{"formula": "ZrSnSe2S2", "sg": "C2", "case": "superlattice with a 1 + 1 repeat", "xc": "GGA-PBEsol", "crystallographic density Dx [g cm⁻³]": 4.088, "mean nearest-neighbour distance [Å]": 2.453, "lattice constant a [Å]": 8.098, "b [Å]": 10.66, "unit cell dimension c [Å]": 5.728, "lattice angle β of the conventional cell [degrees]": 134.8}
{"formula": "ZnRuPt3", "sg": "P2/c", "case": "2 + 2 superlattice", "xc": "SevenNet-0 (machine-learned potential)", "bulk modulus [GPa]": 201}